r²SCAN+rVV10 predicts that SrLaRh (P3m1) has a CIE L* of 73, an a* coordinate in CIELAB color space of 0.00, a b* value of 1 and a chroma C* of 1.
r²SCAN gives CaZnGe (P6<sub>3</sub>/mmc) a CIE L* of 77, an a* coordinate in CIELAB color space of -7, a b* value of 8 and a chroma C* of 11.
r²SCAN predicts that TaCrPt6 (P4/mmm) has a CIE L* of 80, an a* coordinate in CIELAB color space of 3, a b* value of -2 and a chroma C* of 3.
r²SCAN gives Zr2MnRh (P4/mmm) a CIE L* of 79, an a* coordinate in CIELAB color space of 1, a b* value of 10 and a chroma C* of 10.
r²SCAN predicts that Y<sub>6</sub>Ge<sub>2</sub>AsS<sub>3</sub> (C2/m) has a CIE L* of 64, an a* coordinate in CIELAB color space of 2, a b* value of 1 and a chroma C* of 2.
r²SCAN gives Zr<sub>2</sub>RhIn (P4/mmm) a CIE L* of 76, an a* coordinate in CIELAB color space of 2, a b* value of 0.00 and a chroma C* of 2.
r²SCAN gives Zr<sub>3</sub>AsN (Cmcm) a CIE L* of 79, an a* coordinate in CIELAB color space of -1, a b* value of 5 and a chroma C* of 5.
r²SCAN gives ScTaRu (Cmcm) a CIE L* of 81, an a* coordinate in CIELAB color space of -1, a b* value of 5 and a chroma C* of 5.
r²SCAN gives CaAu<sub>11</sub>Ge (C2/m) a CIE L* of 84, an a* coordinate in CIELAB color space of 1, a b* value of 11 and a chroma C* of 11.
r²SCAN gives CaPtP<sub>2</sub> (P2/m) a CIE L* of 70, an a* coordinate in CIELAB color space of 1, a b* value of 1 and a chroma C* of 1.
r²SCAN predicts that Y<sub>2</sub>ScPdO (P4/mmm) has a CIE L* of 77, an a* coordinate in CIELAB color space of -11, a b* value of 15 and a chroma C* of 19.
r²SCAN predicts that Au<sub>3</sub>ZnGa<sub>2</sub> (Pmmn) has a CIE L* of 87, an a* coordinate in CIELAB color space of -2, a b* value of 1 and a chroma C* of 2.
r²SCAN gives Ba<sub>2</sub>Pt<sub>3</sub>AuZn<sub>4</sub> (P-4m2) a CIE L* of 79, an a* coordinate in CIELAB color space of 3, a b* value of 4 and a chroma C* of 6.
r²SCAN gives Mg<sub>4</sub>Au<sub>3</sub>Ge (P4/mmm) a CIE L* of 95, an a* coordinate in CIELAB color space of -1, a b* value of 4 and a chroma C* of 4.
r²SCAN gives RhZnSn (P4/nmm) a CIE L* of 66, an a* coordinate in CIELAB color space of 10, a b* value of -5 and a chroma C* of 11.
r²SCAN+rVV10 gives ordered W<sub>0.75</sub>Mo<sub>0.25</sub>Te<sub>0.5</sub>Se<sub>0.5</sub>S (P3m1) a CIE L* of 70, an a* coordinate in CIELAB color space of 1, a b* value of -3 and a chroma C* of 3.
r²SCAN gives LaMgPd<sub>2</sub>Al (P4/nmm) a CIE L* of 81, an a* coordinate in CIELAB color space of -1, a b* value of 11 and a chroma C* of 11.
r²SCAN predicts that ZrIn<sub>2</sub>Al (P4/mmm) has a CIE L* of 78, an a* coordinate in CIELAB color space of 1, a b* value of -2 and a chroma C* of 2.
r²SCAN gives Ag<sub>8</sub>In<sub>2</sub>Ga (C2/m) a CIE L* of 89, an a* coordinate in CIELAB color space of 0.00, a b* value of 3 and a chroma C* of 3.
r²SCAN gives CaMg<sub>12</sub> (I4/mmm) a CIE L* of 94, an a* coordinate in CIELAB color space of 0.00, a b* value of -1 and a chroma C* of 1.
r²SCAN gives Cu<sub>2</sub>Zn<sub>3</sub> (Fdd2) a CIE L* of 86, an a* coordinate in CIELAB color space of -1, a b* value of -2 and a chroma C* of 2.
r²SCAN predicts that Sc<sub>8</sub>P<sub>3</sub>NS<sub>4</sub> (R-3m) has a CIE L* of 56, an a* coordinate in CIELAB color space of -3, a b* value of -8 and a chroma C* of 8.
r²SCAN predicts that TiPdCuAl (F-43m) has a CIE L* of 71, an a* coordinate in CIELAB color space of 5, a b* value of 3 and a chroma C* of 6.
r²SCAN gives BaCaSi2 (Amm2) a CIE L* of 69, an a* coordinate in CIELAB color space of 0.00, a b* value of 0.00 and a chroma C* of 0.00.